Calculated properties

BaSr2Zr3O9 (No. 123) was studied in MACE-MPA-0+D3(BJ) (machine-learned potential) (remark: without LO-TO splitting), where its maximum zone-center phonon frequency (no LO-TO splitting) equals 812 cm^-1.